Simulation summary

Within WC, HfNb2C3 (P-3m1) is found to have a density of states N(E) averaged over approximately EF ± 0.2 eV of 0.306 states/eV per atom.